[RPBE ΔSCF on r²SCAN+rVV10 geometries] clean NiSi(010) surface (indexed in Pnma with b as the shortest axis), surface Ni atom (bonded to 4 Si, and to 2 C of the adsorbate; 0.2 Å above the adsorbate-free surface's top heavy atom) beside reacted MgCp2 (split into C5H5Mg (on Ni) and C5H5 (on Ni and Si)), adsorbed at an areal density of 0.89/nm² (remark: its lab check passed, but had no case like this; the thin slab distorts; the surface is metastable, as it has a lower form; other products may be lower): ΔBE(Ni 2p3/2) vs. the substrate peak = -0.61 eV